Computed values

Within HSE06 (relaxed in HSE06) + transition-state theory with r2SCAN prefactors, missing oxygen atom in a low-density amorphous InGaZnO4 network of 5.24 g/cm³ (N = 168 atoms, sample 2) (remark: a learned potential made the glass; not checked against measurements) is found to have a log10(D [cm²/s]) (q = +2, T = 100 °C) of -22.8, a log10(D [cm²/s]) (q = +2, T = 200 °C) of -18.4, a log10(D [cm²/s]) (q = +2, T = 300 °C) of -15.6 and a log10(D [cm²/s]) (q = +2, T = 400 °C) of -13.7.